Simulation summary

crystal & symmetry & case & theory & remark & result \\
\hline
BeZn$_{2}$S$_{2}$Se & P3m1 & (11-20)-oriented surface, 3.7 Å thick film & DFT-r2SCAN & - & theoretical band gap 3.76 eV \\
HfWO4 & P21 & (100) surface, 9.8 Å film & LAK & doubtful: it includes the strain energy of another functional's geometry & surface formation energy 1.39 J/m^2 \\
Sn$_{3}$GeSi$_{2}$N$_{8}$ & Pm & - & DFT-HSE06 & - & theoretical largest energy gap near the Fermi level 2.520 eV; theoretical E$_{LUMO}$ − E$_{HOMO}$ 2.520 eV \\
HfWVC$_{3}$ & P3m1 & (11-20)-oriented surface, 4.7 Å thick film & DFT-PBEsol & doubtful: it includes the strain energy of another functional's geometry & surface formation energy 3.42 J/m^2 \\
GeSi$_{7}$ & R3m & Ga-for-Si substitution (site 6 of 7), substituted fraction x = 1/28 & DFT-PBE & - & theoretical largest energy gap near the Fermi level 0.391 eV; theoretical E$_{LUMO}$ − E$_{HOMO}$ 0.000 eV \\
ScInGaN$_{3}$ & P2$_{1}$/m & (100)-oriented surface, 16.7 Å thick film & DFT-PBE & - & workfunction 5.08 eV \\
HfTiGe$_{2}$Si$_{2}$ & F222 & - & DFT-PBE & - & mean density of states in a window of roughly ±0.4 eV centred on E$_{F}$ 0.359 states/eV per atom \\
TaP$_{4}$ & C2/c & - & MACE-MPA-0 (machine-learned potential) & - & frequency of the lowest Γ-point optical mode (negative values denote imaginary frequencies) 54.03 cm⁻¹ \\
SnPbGeSiO8 & Pmmm & - & MACE-MPA-0 (machine-learned potential) & doubtful: the cell and its end members may not have kept one structure & ΔH$_{mix}$ relative to Sn$_{2}$GeSiO$_{8}$ (Pmmm) and Pb$_{2}$GeSiO$_{8}$ (Pmmm) -4.484 meV per atom \\
cubic SrF$_{2}$ & Fm-3m & neutral Li in an interstitial position, 24-atom host supercell, F-rich regime & DFT-PBEsol & - & formation enthalpy 2.60 eV \\
Sc$_{2}$GaAlO$_{6}$ & R3 & - & DFT-PBE & - & crystal density 4.455 g/cc; average nearest-neighbour interatomic distance 1.954 angstrom; a 5.165 angstrom; c-axis length 13.68 angstrom; avg. distance from Ga to its 6 NNs 2.045 angstrom; avg. distance from Sc to its 6 NNs 2.131 angstrom \\
WVS2Se2 & P3m1 & neutral O interstitial, 24-atom cell & PBE+D3(BJ) & - & net spin magnetization integrated over the cell 0.178 μ_B; largest local magnetic moment (spin contribution) 0.092 μ_B \\
GaSe & - & neutral Se vacancy in a sheet, 36-atom cell & DFT-PBEsol & - & ionisation energy 5.55 eV \\
Ni$_{2}$GeSi & P2$_{1}$/m & - & DFT-PBE & - & formation energy per atom -0.40 eV/atom \\
Li$_{2}$Ag$_{3}$Au$_{3}$ & P-6m2 & Ga-for-Li substitution (site 2 of 2), 25% Ga-doped & DFT-PBEsol & doubtful: the k-mesh, or the interpolation on it, may be too coarse & mean density of states in a window of roughly ±0.4 eV centred on E$_{F}$ 0.301 states/eV per atom \\
L12-ordered Au$_{3}$Ag & - & neutral Au on the Ag site, 32-atom host supercell, Ag-rich regime & DFT (LDA) & doubtful: it includes the strain energy of another functional's geometry & formation enthalpy 0.16 eV \\
Cu$_{2}$InAlSe$_{4}$ & P-3m1 & neutral vacancy on the Al sublattice, 32-atom supercell, elemental reference states & DFT-PBEsol & doubtful: it includes the strain energy of another functional's geometry & formation enthalpy 3.25 eV \\
zinc blende SnC & - & - & DFT (LDA) & - & theoretical largest energy gap near the Fermi level 0.760 eV; theoretical E$_{LUMO}$ − E$_{HOMO}$ 0.760 eV \\
Al$_{6}$P$_{2}$As$_{3}$Sb & Cm & (010)-oriented surface, 12.1 Å thick film & DFT-PBE & - & electron affinity (EA) 3.87 eV \\
rock salt ZrN & - & neutral vacancy on the N sublattice, 32-atom host supercell, Zr-rich regime & DFT-PBE & doubtful: it includes the strain energy of another functional's geometry & formation enthalpy -0.34 eV \\
monoclinic TaTe$_{2}$ & C2/m & (010)-oriented surface, 7.2 Å thick film & DFT-PBEsol & - & workfunction 4.94 eV \\
LuRu$_{2}$Si$_{2}$ & I4/mmm & neutral Ru on the Lu site, supercell size: 25 atoms & DFT-PBE & - & average outward breathing displacement of the defect's nearest neighbours -0.006 angstrom; maximum atomic displacement in the host lattice 0.078 angstrom \\
Na$_{2}$ClF & P4/mmm & (110)-oriented surface, 5.3 Å thick film & DFT-PBEsol & - & electron affinity (EA) 1.33 eV \\
HfSiC$_{2}$ & P6$_{3}$mc & (11-20)-oriented surface, 8.3 Å thick film & HSE06@PBE & - & electron affinity (EA) 2.40 eV \\